formula, case, functional, remark, result
"germanium (100) surface (2×1) whose dimers each carry one hydrogen atom and one OH group, with all the groups on the same side of the row", "surface Ge atom (bonded to O and 2 Ge, and to F of the adsorbate; 1.7 Å below the adsorbate-free surface's top heavy atom) beside reacted ClF3 (split into ClF (with no bond to the surface) and 2 × F (on Ge)), adsorbate coverage of 0.78 per nm²", HSE06 ΔSCF on r2SCAN+rVV10 geometries, a 3p hole stands in for the 3d one; other products may be lower, "Ge 3d5/2 BE (vs. E_vac of the adsorbate-free surface, one-point calibration to experiment) 35.24 eV; Ge 3d5/2 binding energy shift relative to the substrate peak 1.29 eV"
"breaking of the boron–oxygen bond of BF2–OSi(OH)3, a molecular model of borosilicate glass, by the F⁻ anion in water", "associative attack at 1 molar etchant, with 3 more water molecules included explicitly", PBE0-D3(BJ)/SMD//B3LYP-D4, this method missed its lab check, free energy of the adduct intermediate relative to the isolated reactants at 25 °C -50.8 kJ/mol
reaction Co(EtCp)2* → Co(cyclo[C(CHCH3)CHCHCHCH])(EtCp)* + H* on Si-terminated CoSi2(111) precovered with 16.1 Si per nm², supercell area of 1.49 nm², harmonic transition-state theory on RPBE//rev-vdW-DF2, "may be too fast, as any rise to the separated fragments isn't counted", log₁₀ of the forward rate constant k_f (s⁻¹) at 200 °C 0.8; log₁₀ of the forward rate constant k_f (s⁻¹) at 300 °C 2.9; log₁₀ of the forward rate constant k_f (s⁻¹) at 400 °C 4.4; log10 of the reactive uptake coefficient per gas-surface collision at T = 300 °C -14.2
α-cristobalite SiO2(101) with 4.9 NH2 per nm², "etch step (*O)2SiF2 + HF(g) + NH3(g) → (*O)SiF3 + *OH + NH3(g) (HF breaking the Si-O back bond, with NH3 as the proton's relay; once the site has reacted with 1 HF), 1.63 nm² cell", rev-vdW-DF2//r2SCAN+rVV10, "r2SCAN+rVV10 missed its lab check on barriers; the products lie above the transition state; the saddle covers only part of the step; the surface is metastable, as it has a lower form", intrinsic activation barrier (referenced to the adsorbed reactants) 0.44 eV; TS energy relative to isolated reactants -0.74 eV